Computed values

Q: What does GGA-PBEsol give for the (10-10) surface of MgCuP (P-62m) (21.7 Å film)?
A: The surface energy is 1.18 J/m².

Q: What does HSE give for a monoclinic Ta$_{5}$Mo(100) slab (#12) (thickness t = 19.6 Å) (remark: doubtful: it includes the strain energy of another functional's geometry)?
A: The surface energy is 2.64 J/m².

Task: estimate the PET-OMat-S (machine-learned potential) result for the (001) surface of ZrCuGe (Pnma) (7.3 Å film).
Answer: surface energy 1.81 J/m²

Task: estimate the PET-OMat-S (machine-learned potential) result for a hexagonal Ca$_{3}$Mg$_{3}$In$_{2}$Ga(10-10) slab (#189) (thickness t = 13.7 Å).
Answer: surface energy 0.73 J/m²

Q: What does r²SCAN give for a rhombohedral BaIrGa$_{2}$(11-20) slab (#166) (thickness t = 6.4 Å)?
A: The surface energy is 1.01 J/m².

Task: estimate the HSE result for the (010) surface of ZrTi4Ir (C2/m) (9.0 Å film) (remark: doubtful: it includes the strain energy of another functional's geometry).
Answer: surface energy 1.98 J/m²

Task: estimate the BLYP+D3 result for an orthorhombic Cd$_{2}$STe(100) slab (#31) (thickness t = 13.1 Å) (remark: doubtful: it includes the strain energy of another functional's geometry).
Answer: surface energy 0.48 J/m²

Task: estimate the PET-MAD-S 1.6 (machine-learned potential) result for an orthorhombic Ag$_{2}$TlAsS$_{4}$(100) slab (#23) (thickness t = 10.0 Å).
Answer: surface energy 0.20 J/m²

Task: estimate the rev-vdW-DF2 result for a tetragonal Sc$_{2}$Pd$_{2}$Sn(100) slab (#127) (thickness t = 15.0 Å) (remark: doubtful: it includes the strain energy of another functional's geometry).
Answer: surface energy 1.54 J/m²

Q: What does PET-OMat-S (machine-learned potential) give for a tetragonal MnPt$_{7}$Si$_{2}$(100) slab (#139) (thickness t = 5.9 Å) (remark: not the ground state)?
A: The surface energy is 1.74 J/m².

Task: estimate the MACE-MPA-0 (machine-learned potential) result for a monoclinic Sc$_{5}$SnTe$_{5}$(100) slab (#12) (thickness t = 12.2 Å).
Answer: surface energy 0.87 J/m²

Q: What does LDA give for an orthorhombic WTiO$_{4}$(110) slab (#26) (thickness t = 3.6 Å) (remark: doubtful: it includes the strain energy of another functional's geometry)?
A: The surface energy is 0.73 J/m².

Task: estimate the GGA-PBEsol result for an orthorhombic UPO$_{4}$Cl(001) slab (#63) (thickness t = 3.5 Å).
Answer: surface energy 0.65 J/m²

Task: estimate the SCAN+rVV10 result for a hexagonal Ru$_{5}$Ir(10-10) slab (#189) (thickness t = 16.2 Å) (remark: doubtful: it includes the strain energy of another functional's geometry).
Answer: surface energy 4.11 J/m²

Task: estimate the r²SCAN result for the (110) surface of rutile VO2 (P42/mnm) (6.4 Å film).
Answer: surface energy 0.30 J/m²

Task: estimate the HSE result for an orthorhombic Fe$_{2}$Pd$_{6}$Au(010) slab (#69) (thickness t = 11.4 Å) (remark: doubtful: it includes the strain energy of another functional's geometry).
Answer: surface energy 1.30 J/m²

Task: estimate the GGA-PBEsol result for the (110) surface of Sc3Zn2Ga (P4/mmm) (9.3 Å film).
Answer: surface energy 1.46 J/m²

Q: What does rMS-RPBEl give for an orthorhombic CoPd$_{2}$(110) slab (#71) (thickness t = 10.9 Å) (remark: doubtful: it includes the strain energy of another functional's geometry)?
A: The surface energy is 1.53 J/m².

Q: What does r2SCAN+rVV10 give for a marcasite-type nickel diselenide(100) slab (thickness t = 4.8 Å)?
A: The surface energy is 0.98 J/m².

Task: estimate the WC result for a tetragonal InAl$_{4}$PSb$_{4}$(100) slab (#82) (thickness t = 4.8 Å) (remark: doubtful: it includes the strain energy of another functional's geometry).
Answer: surface energy 0.92 J/m²

Q: What does HSEsol give for a tetragonal NbSn$_{2}$(100) slab (#139) (thickness t = 9.1 Å) (remark: doubtful: it includes the strain energy of another functional's geometry)?
A: The surface energy is 1.83 J/m².

Task: estimate the GGA-PBEsol result for a rhombohedral CoPt$_{2}$Al$_{4}$(10-11) slab (#166) (thickness t = 10.7 Å).
Answer: surface energy 1.98 J/m²

Q: What does PET-OMat-S (machine-learned potential) give for a tetragonal NbAu$_{2}$(001) slab (#139) (thickness t = 6.0 Å)?
A: The surface energy is 0.96 J/m².

Task: estimate the HSE result for a cubic AcOH(110) slab (#216) (thickness t = 4.1 Å).
Answer: surface energy 0.63 J/m²